Crystal; Space group; Case; Method; Strain energy [meV atom⁻¹]; Uniaxial normal stress (compression negative) [GPa]
orthorhombic Mg2ZnAs2; No. 72; ε_[001] = -1.5%, uniaxial; TM; 0.991; -1.079